First-principles data

Compound & Space group & Functional & E_form [eV/atom] \\
\hline
Mo6Fe5BeB6 & P21/m & r2SCAN meta-GGA & -0.3 \\
CeTiGe₂ (cerium titanium germanide) & P2₁/m & r2SCAN meta-GGA & -0.7 \\
V₇Sn intermetallic & Im3̄m & r2SCAN meta-GGA & 0.0 \\
strontium pernitride & Pa3̄ & r2SCAN meta-GGA & -0.5 \\